Computed values

otherwise clean (11-20)-oriented GaN surface, reaction NH3(g) + C2H5* → NH2* + C2H6(g) (exchange with a surface group; the molecule's H atom bonds to the surface group's C atom, and the rest of the molecule stays on the surface) at a surface Ga atom, H adsorbed on a neighbouring N atom, 1.14 nm² slab cell by r²SCAN+rVV10 → Bader charge of the reacting Ga atom at the transition state 1.63 e, Bader charge of the reacting C atom at the transition state -0.40 e, Bader charge of the reacting N atom at the transition state -1.21 e, Bader charge of the reacting H atom at the transition state 0.38 e